compound	functional	remark	rate constant k(25 °C) per path for hops along the step's lower edge [s⁻¹]	rate constant k(100 °C) per path for hops along the step's lower edge [s⁻¹]	rate constant k(250 °C) per path for hops along the step's lower edge [s⁻¹]	rate constant k(400 °C) per path for hops along the step's lower edge [s⁻¹]
lone copper adatom at an A step on Cu(111) whose edge has ruthenium in every second site	transition-state theory on PBEsol	the same calculation in r2SCAN+rVV10 missed its lab check on barriers; the added element's arrangement is assumed	110000	3.6e+06	2e+08	1.8e+09
lone iridium adatom at an A step on Ir(111) whose edge has aluminum in every second site	transition-state theory on RPBE with r²SCAN+rVV10's prefactor	the same calculation in r2SCAN+rVV10 missed its lab check on barriers; the adatom is metastable, as it's lower once it enters or rearranges the surface; the added element's arrangement is assumed	2.4e-09	4e-05	2.6	1200